First-principles data

Pb3C2Ge [P3m1]; PET-MAD-S 1.6 (machine-learned potential); stiffness matrix element C44 25.25 GPa; Poisson's ratio from the Hill-averaged bulk and shear moduli 0.301; isotropic aggregate VP 3.317 km/s; polycrystalline transverse sound velocity 1.771 km/s; Debye temperature from elastic wave velocities 207.2 K
Ru3Rh2Al5 [P4/mmm], -1% biaxial strain in the (100) plane; vdW-DF-cx (remark: doubtful: it includes the strain energy of another functional's geometry); energy difference ΔE with respect to the unstrained lattice 4.511 meV atom⁻¹